DFT results

RPBE//r2SCAN+rVV10 run on rearranged bare β-Si3N4(0001) after HF adsorption to a coverage of 4.7 nm⁻², 1.50 nm² cell (remark: a rebuilt layer, which a real surface needn't reach) finished: vacuum-level shift ΔE_vac from the unmodified surface, with the slab-interior potential as reference = -0.24 eV
r2SCAN+rVV10 run on surface obtained from hydroxylated MgO(111) (13.1 bridging OH per nm²) by 13.1 OH-to-Br substitutions per nm², 0.92 nm² cell (remark: a rebuilt layer, which a real surface needn't reach) finished: vacuum-level shift ΔE_vac from the unmodified surface, with the slab-interior potential as reference = 3.87 eV
RPBE//r2SCAN+rVV10 run on H-terminated Si(110) (one H per top Si atom) with 9.6 H per nm² additionally adsorbed, 1.25 nm² cell (remark: a rebuilt layer, which a real surface needn't reach; r2SCAN+rVV10 missed its lab check on level shifts) finished: vacuum-level shift ΔE_vac from the unmodified surface, with the slab-interior potential as reference = 0.09 eV
rev-vdW-DF2//r2SCAN+rVV10 run on bare TiO2-terminated tetragonal SrTiO3(001) after adsorption of 7.4 HF per nm², 1.21 nm² cell (remark: a rebuilt layer, which a real surface needn't reach) finished: vacuum-level shift ΔE_vac from the unmodified surface, with the slab-interior potential as reference = -0.06 eV
HSE06//r2SCAN+rVV10 run on H-terminated Ge(110) (one H per top Ge) with 17.7 O per nm² adsorbed, 1.36 nm² cell (remark: a rebuilt layer, which a real surface needn't reach; r2SCAN+rVV10 missed its lab check on level shifts) finished: vacuum-level shift ΔE_vac from the unmodified surface, with the slab-interior potential as reference = 2.13 eV
rev-vdW-DF2//r2SCAN+rVV10 run on O/GaAs(110) with 0.7 O atoms nm⁻² adsorbed on the originally clean surface, 1.35 nm² cell (remark: a rebuilt layer, which a real surface needn't reach; r2SCAN+rVV10 missed its lab check on level shifts) finished: vacuum-level shift ΔE_vac from the unmodified surface, with the slab-interior potential as reference = -0.03 eV
rev-vdW-DF2//r2SCAN+rVV10 run on GaN(10-10) terminated by one NH2 per top Ga and one H per top N, after NH2→F substitution of 2.0 per nm², 0.99 nm² cell finished: vacuum-level shift ΔE_vac from the unmodified surface, with the slab-interior potential as reference = 0.61 eV
rev-vdW-DF2//r2SCAN+rVV10 run on a rearranged form of bare monoclinic ZrO2(001), after replacing 0.9 O per nm² by 2 F each, 1.07 nm² cell (remark: a rebuilt layer, which a real surface needn't reach) finished: vacuum-level shift ΔE_vac from the unmodified surface, with the slab-interior potential as reference = -0.07 eV
r2SCAN+rVV10 run on initially bare InP(110), after adsorbing 8.2 O per nm², 1.47 nm² cell (remark: a rebuilt layer, which a real surface needn't reach; this method missed its lab check on level shifts) finished: vacuum-level shift ΔE_vac from the unmodified surface, with the slab-interior potential as reference = 0.17 eV
RPBE//r2SCAN+rVV10 run on initially bare α-Al2O3(1-102), after replacing 12.3 O per nm² by S, 1.22 nm² cell (remark: a rebuilt layer, which a real surface needn't reach) finished: vacuum-level shift ΔE_vac from the unmodified surface, with the slab-interior potential as reference = 1.93 eV
rev-vdW-DF2//r2SCAN+rVV10 run on initially bare amorphous InGaZnO4, after replacing 7.7 O per nm² by S, 1.16 nm² cell (remark: a rebuilt layer, which a real surface needn't reach; one patch of a glass that a learned potential made; the slab may be too thin) finished: vacuum-level shift ΔE_vac from the unmodified surface, with the slab-interior potential as reference = 0.40 eV
r2SCAN+rVV10 run on α-quartz SiO2(10-10) with 7.6 vicinal silanols per nm², after replacing 7.6 OH per nm² by Cl, 1.31 nm² cell finished: vacuum-level shift ΔE_vac from the unmodified surface, with the slab-interior potential as reference = 0.29 eV
rev-vdW-DF2//r2SCAN+rVV10 run on m-HfO2(-111), initially bare, θ(HBr) = 5.3 nm⁻², 1.31 nm² cell (remark: a rebuilt layer, which a real surface needn't reach) finished: vacuum-level shift ΔE_vac from the unmodified surface, with the slab-interior potential as reference = 0.80 eV
HSE06//r2SCAN+rVV10 run on initially bare 4H-SiC(11-20), after adsorbing 14.9 Cl per nm², 1.07 nm² cell (remark: a rebuilt layer, which a real surface needn't reach; r2SCAN+rVV10 missed its lab check on level shifts) finished: vacuum-level shift ΔE_vac from the unmodified surface, with the slab-interior potential as reference = 0.89 eV
rev-vdW-DF2//r2SCAN+rVV10 run on initially bare bixbyite Y2O3(111), after replacing 0.5 O per nm² by S, 1.94 nm² cell finished: vacuum-level shift ΔE_vac from the unmodified surface, with the slab-interior potential as reference = 0.31 eV
r2SCAN+rVV10 run on AlN(0001), with NH2 on three in four of the top Al atoms and NH3 on the rest, after adsorbing 1.0 HCl per nm², 1.00 nm² cell (remark: a rebuilt layer, which a real surface needn't reach; the polar slab has an unscreened field) finished: vacuum-level shift ΔE_vac from the unmodified surface, with the slab-interior potential as reference = 0.72 eV